Computed values

RPBE//rev-vdW-DF2 run on Al–Cl scission in adsorbed Al(CH3CH(CH2)CH3)3Cl yielding surface-bound Al(CH3CH(CH2)CH3)3 and Cl fragments on Al/Co-terminated CoAl(110) (remark: this method puts whole depositions too far uphill) finished: ΔE of reaction with adsorbates at infinite separation = -0.32 eV
DFT (r2SCAN) run on low-density non-crystalline InGaZnO4 (mass density 5.53 g/cm³), Ga atom (bonded to 5 O; 3.73 Å from the defect) at an O vacancy (charge 0; the missing O was bonded to 1 Ga and 3 Zn; nearest metals Zn at 1.7 Å, Ga at 1.8 Å, Zn at 2.2 Å, Zn at 3.3 Å and Zn at 3.5 Å) (remark: not checked against measurements; a learned potential made the glass; with the core hole its sign may differ) finished: initial-state Ga 1s binding energy relative to the average for gallium in the defect-free film = -0.46 eV, Ga 1s binding energy shift without final-state effects, relative to the same atom in the absence of the defect = -0.11 eV
B2GP-PLYP-D3(BJ)//ωB97X-D3(BJ) run on gas-phase dissociative ionization e⁻ + NHiPr → (CH3)2CNH + H⁺ + 2 e⁻, parent molecule: isopropylaminyl radical (remark: not checked against measurements) finished: 0 K thermochemical limit for the reaction = 14.51 eV
DFT (r2SCAN) run on CoSi2 (cobalt disilicide) in #225, freestanding (111) thin film (t = 1.53 nm), 15-atomic-layer slab, Si-terminated on both sides, unrelaxed spacing of 0.77 Å to the subsurface Co layer finished: separation of atomic planes 1 and 2 from the top after relaxation = 0.651 Å, separation of atomic planes 2 and 3 from the top after relaxation = 0.775 Å, separation of atomic planes 3 and 4 from the top after relaxation = 1.513 Å